First-principles data

[hybrid DFT (HSE06)] rhombohedral LaAlO₃ [R3̄c], fluorine replacing oxygen paired with nitrogen replacing oxygen (remark: the host may rearrange around F_O–N_O(+2)): (+2/+1) double donor level above the valence band = 1.21 eV, (+2/+1) double donor level below the conduction band = 4.25 eV
[HSE06 + spin-orbit coupling] Ni₂Sc₂O₇ [Fd3̄m], hole-type charge carriers: maximum PF/τ at 300 K = 35 ×10¹⁰ W/(m K² s), maximum PF/τ at 600 K = 63 ×10¹⁰ W/(m K² s), maximum PF/τ at 900 K = 69 ×10¹⁰ W/(m K² s)
[DFT (r2SCAN)] Ba₆IrGa [Pm], 193Ir Mössbauer spectroscopy: Ir Mössbauer ΔE_Q = 4.97 mm/s, Ir-site V_zz = 31.7 ×10²¹ V/m², Ir quadrupolar asymmetry parameter η_Q = 0.34
[DFT (r2SCAN)] Pd₆AuIn₅ [Immm], 197Au Mössbauer spectroscopy: Au Mössbauer ΔE_Q = -0.24 mm/s, Au-site V_zz = -2.24 ×10²¹ V/m², Au quadrupolar asymmetry parameter η_Q = 0.05
[r2SCAN with HSE06 band edges] melilite-type Ba₂ZnGe₂O₇, aluminum replacing germanium, in the growth that favours it most: defect formation energy of the 0 charge state for E_F at the valence band edge = 1.65 eV, defect formation energy of the -1 charge state for E_F at the valence band edge = 3.29 eV
[DFT (r2SCAN)] FeRhIr [P3m1]: Ir quadrupolar coupling magnitude = 59.7 MHz, highest Ir NQR frequency = 29.8 MHz
[DFT (r2SCAN)] Rb3Sr3IrO8 [R-3m], 193Ir Mössbauer spectrum: Ir Mössbauer ΔE_Q = -0.24 mm/s, Ir-site V_zz = -1.57 ×10²¹ V/m², Ir quadrupolar asymmetry parameter η_Q = 0.00
[HSE06 with a spin-orbit shift] MoS2 on PbI2: calculated band gap of PbI₂ = 2.450 eV, calculated band gap of MoS₂ = 2.074 eV
[DFT (r2SCAN)] Hf2Ir5Ga [Pbam]: Hf-site V_zz = -4.60 ×10²¹ V/m², Hf quadrupolar asymmetry parameter η_Q = 0.52, Hf quadrupolar coupling magnitude = 375 MHz, highest Hf NQR frequency = 78.0 MHz
[r2SCAN+U] Ni₀.₉₃₈Zn₀.₀₆₂O [Fm3̄m], statistically disordered mixed crystal: net magnetic spin moment μ_spin = 0.00 μ_B/atom
[DFT (r2SCAN)] ZrIrIn5 [P4/mmm]: Ir-site V_zz = 6.31 ×10²¹ V/m², Ir quadrupolar asymmetry parameter η_Q = 0.00
[DFT (r2SCAN)] Tl2MnCrS4 [Fddd]: Weiss temperature θ_W = -106 K, magnon band width = 85 meV
[r2SCAN + spin-orbit coupling] Ga₂Cr₄O₉ [P3̄c1]: magnetocrystalline anisotropy energy per unit volume = -0.14 MJ/m³, E_MCA = -0.032 meV per magnetic atom
[DFT (r2SCAN)] Mn₂Co₂IrPtGa₂ [P4̄m2]: Ir quadrupolar coupling magnitude = 16.1 MHz, highest Ir NQR frequency = 8.03 MHz, Pt-site V_zz = 1.06 ×10²¹ V/m², Pt quadrupolar asymmetry parameter η_Q = 0.00
[DFT (r2SCAN)] CaNiOTe [P2₁/m]: Ni-projected spin moment magnitude from a calculation with spin-orbit coupling = 1.20 μ_B
[r2SCAN+rVV10 with HSE06 band edges] CoSi₂(110)–1L PbI₂ interface (remark: this method failed a lab check: a barrier's change between two contacts, against spectra): Schottky barrier to the conduction band = 0.394 eV
[r2SCAN+rVV10 and r2SCAN] LaAgSnTe₃ [P2₁/m]: polaron mass for holes = 0.38 m₀
[r2SCAN+rVV10] Cm₆IrCl₁₁ [C2/m]: Ir-site V_zz = 107 ×10²¹ V/m², Ir quadrupolar asymmetry parameter η_Q = 0.08, Ir quadrupolar coupling magnitude = 2102 MHz, highest Ir NQR frequency = 1052 MHz
[r2SCAN+rVV10] Y₄CTe₂ [C2/m]: maximum ρλ over the transport axes = 103 ×10⁻¹⁶ Ω m²
[r2SCAN+rVV10 with HSE06 band edges] orthorhombic Bi₂S₃(100) on top of cubic AlAs(110): barrier height for electrons going from AlAs to Bi₂S₃ = -1.69 eV
[DFT (r2SCAN)] ZrNbCo2 [P21/m] (remark: The state that began with all its spins parallel has moments of quite other sizes, and lies 32 meV per spin above this order in r2SCAN, which is far less than in the model. So its spins don't follow the model, and none of these values can be relied on): magnon band width = 462 meV, maximum magnon velocity v_max = 130 km s⁻¹, magnon velocity (minimum) = 48 km s⁻¹
[GW (G₀W₀@r2SCAN)] ScV₂O₆ [Cm]: calculated VBM–CBM gap = 1.17 eV
[DFT (r2SCAN)] Y₃IrPd₂Al₃ [P6̄2m], 193Ir Mössbauer spectroscopy: Ir Mössbauer ΔE_Q = -3.30 mm/s, Ir-site V_zz = -21.4 ×10²¹ V/m², Ir quadrupolar asymmetry parameter η_Q = 0.00
[r2SCAN with HSE06 band edges] Lu₂Ge₂O₇ [P1̄], magnesium replacing lutetium, site 2i at 0.23 0.45 0.24, in the growth that favours it most (remark: further charges may be stable): defect formation energy with E_F halfway between the VBM and CBM = 0.37 eV
[HSE06 + spin-orbit coupling] Bi3Te2S [P-3m1], electrons: Seebeck coefficient at 600 K and a carrier concentration of 1e+18 cm⁻³ = 22 μV/K, Seebeck coefficient at 600 K and a carrier concentration of 1e+19 cm⁻³ = 16 μV/K, Seebeck coefficient at 600 K and a carrier concentration of 1e+21 cm⁻³ = -52 μV/K
[r2SCAN+rVV10] Pm-3m HfRu(111) on Fm-3m HfB12(111): work of separation = 4.95 J/m^2, ΔΦ (HfRu relative to HfB₁₂) = -1.34 eV
[r2SCAN + spin-orbit coupling] Hf₃Co₈In [P3m1]: magnetocrystalline anisotropy energy per unit volume = -0.46 MJ/m³, E_MCA = -0.058 meV per magnetic atom
[DFT (r2SCAN)] Cu2MnSnSe2S2 [C2]: Sn a-axis RMS displacement at 298 K = 0.098 Å, b-axis RMS displacement of Sn at 298 K = 0.101 Å, root-mean-square displacement of tin along the c axis at 298 K = 0.101 Å, Se a-axis RMS displacement at 298 K = 0.106 Å, b-axis RMS displacement of Se at 298 K = 0.107 Å, root-mean-square displacement of selenium along the c axis at 298 K = 0.106 Å
[r2SCAN+rVV10 with HSE06 band edges] I4mm Pb2ZrTiO6(110) [perovskite (100)] on F-43m ZnSe(100): barrier height for holes going from Pb₂ZrTiO₆ to ZnSe = -0.78 eV, barrier height for electrons going from ZnSe to Pb₂ZrTiO₆ = -0.01 eV
[HSE06 + spin-orbit coupling] LaMgB₃O₇ [Cmme], mobile electrons: Seebeck coefficient at 300 K and a carrier concentration of 1e+18 cm⁻³ = -664 μV/K, Seebeck coefficient at 300 K and a carrier concentration of 1e+19 cm⁻³ = -466 μV/K, Seebeck coefficient at 300 K and a carrier concentration of 1e+20 cm⁻³ = -271 μV/K, Seebeck coefficient at 300 K and a carrier concentration of 1e+21 cm⁻³ = -102 μV/K
[DFT (r2SCAN)] W₂Mn₂Fe₂GaAl [P4̄m2]: critical temperature for antiferromagnetic order = 1200 K, MFA critical temperature T_c = 1520 K, Weiss temperature θ_W = -792 K, magnon band width = 735 meV, maximum magnon velocity v_max = 130 km s⁻¹, magnon velocity (minimum) = 110 km s⁻¹
[r2SCAN+rVV10 shifted to the HSE06 gap] C₁₀H₅FN₂ [P1̄]: V-number = 7.7